First-principles data

| formula | space group | system | method | result |
|---|---|---|---|---|
| pirquitasite (Ag<sub>2</sub>ZnSnS<sub>4</sub>) | I-4, no. 82 | temperature: 300 | Boltzmann equation in PBEsol | average phonon thermal conductivity at 300 K from Boltzmann transport with the PBEsol functional 1.23 W m⁻¹ K⁻¹; lowest directional κ<sub>L</sub> at 300 K from the PBEsol phonon Boltzmann transport equation 1.15 W m⁻¹ K⁻¹; κ<sub>L</sub>,max/κ<sub>L</sub>,min at 300 K from the PBEsol phonon BTE 1.10; mean relative phonon linewidth at 300 K (BTE, PBEsol) 2.75 %; κ<sub>C</sub>/(κ<sub>P</sub> + κ<sub>C</sub>) at T = 300 K (PBEsol phonon BTE) 7.49 % |
| TaIr | Cmcm | spin-orbit: if heavy | the Boltzmann equation for a metal (r²SCAN, scaled by Ziman's formula, with PBEsol's spin-orbit correction) | Ziman resistivity ρ<sub>e</sub>-ph at T = 77 K (r²SCAN plus SOC correction, if any) 7.62 micro-ohm cm |
| Mg<sub>2</sub>PbAs<sub>2</sub> | P6<sub>3</sub>/mmc, no. 194 | - | r²SCAN+rVV10 | density 5.50 g/cm3; energy relative to competing phases 54 meV atom⁻¹; atomisation energy per atom 3.07 eV/atom |
| rhombohedral BaBiO<sub>3</sub> | - | - | r²SCAN | E<sub>f</sub> -1.99 eV/atom |